{"compound": "SiH2CH3 on Si-terminated tetragonal WSi2(112) with 16.9 preadsorbed F atoms per nm²", "system": "1.24 nm² cell", "method": "rev-vdW-DF2", "remark": "the surface itself rearranges; the layer rearranges into a lower form than its reference; the layer has a lower arrangement that the search missed; may include a further rebuilding of the surface", "minimum Si(ads)-Si(surf) bond distance [angstrom]": 2.44, "carbon–hydrogen bond length in the adsorbate [angstrom]": 1.10, "carbon–silicon bond length in the adsorbate [angstrom]": 1.87, "silicon–hydrogen bond length in the adsorbate [angstrom]": 1.49}
{"compound": "SiHI2 on Si-terminated C54 TiSi2(111) with 8.8 preadsorbed Si atoms per nm²", "system": "1.36 nm² cell", "method": "rev-vdW-DF2", "minimum Si(ads)-Si(surf) bond distance [angstrom]": 2.33, "iodine–silicon bond length in the adsorbate [angstrom]": 2.47, "silicon–hydrogen bond length in the adsorbate [angstrom]": 1.49}
{"compound": "SiH2Cl adsorbed on the Si-terminated NbSi2(10-12) surface precovered with 13.7 Si atoms/nm²", "system": "1.53 nm² cell", "method": "rev-vdW-DF2", "remark": "the surface itself rearranges; the layer has a lower arrangement that the search missed", "minimum Si(ads)-Si(surf) bond distance [angstrom]": 2.35, "silicon–hydrogen bond length in the adsorbate [angstrom]": 1.49, "silicon–chlorine bond length in the adsorbate [angstrom]": 2.09}
{"compound": "SiHCl2 on Si-terminated tetragonal MoSi2(112) with 14.5 preadsorbed F atoms per nm²", "system": "1.24 nm² cell", "method": "rev-vdW-DF2", "remark": "the surface itself rearranges; the layer rearranges into a higher form than its reference, and a lower one may exist; an adsorbed state may be short-lived; the layer has a lower arrangement that the search missed; may include a further rebuilding of the surface", "minimum Si(ads)-Si(surf) bond distance [angstrom]": 2.42, "chlorine–silicon bond length in the adsorbate [angstrom]": 2.05, "silicon–hydrogen bond length in the adsorbate [angstrom]": 1.49}
{"compound": "SiH3SiHSiH3 on dmap-precovered Ni/Si-terminated NiSi(111) (1.9 dmap/nm²)", "system": "1.54 nm² cell, dmap: 1-dimethylamino-2-propoxide", "method": "rev-vdW-DF2", "remark": "the layer has a lower arrangement that the search missed", "minimum Si(ads)-Si(surf) bond distance [angstrom]": 2.32, "nearest surface Ni distance from adsorbate Si [angstrom]": 2.53, "nearest surface Ni distance from adsorbate H [angstrom]": 1.72, "length of the longest Si-H bond within the adsorbed species [angstrom]": 1.61, "maximum Si–Si bond distance in the adsorbate [angstrom]": 2.36}
{"compound": "SiHI2 adsorbed on a silicon-terminated NiSi2(111) slab precovered with 6.1 iodine atoms per nm²", "system": "1.15 nm² cell", "method": "rev-vdW-DF2", "minimum Si(ads)-Si(surf) bond distance [angstrom]": 2.40, "nearest surface Si distance from adsorbate I [angstrom]": 2.77, "length of the longest I-Si bond within the adsorbed species [angstrom]": 2.61, "silicon–hydrogen bond length in the adsorbate [angstrom]": 1.48}
{"compound": "SiH3SiH2SiH2 on Si-terminated Mo3Si(110) with 3.0 preadsorbed CO per nm²", "system": "1.35 nm² cell", "method": "rev-vdW-DF2", "minimum Si(ads)-Si(surf) bond distance [angstrom]": 2.33, "nearest surface Mo distance from adsorbate Si [angstrom]": 2.52, "nearest surface Mo distance from adsorbate H [angstrom]": 1.81, "length of the longest Si-H bond within the adsorbed species [angstrom]": 1.71, "maximum Si–Si bond distance in the adsorbate [angstrom]": 2.63}